compound & symmetry & case & functional & ΔE vs. the undeformed cell [meV/atom] & mean biaxial stress (tension positive) [GPa] \\
\hline
4H-germanium carbide & P6$_3$mc & +2% biaxial strain in the (0001) plane & DFT (LDA) & 14.41 & 9.702 \\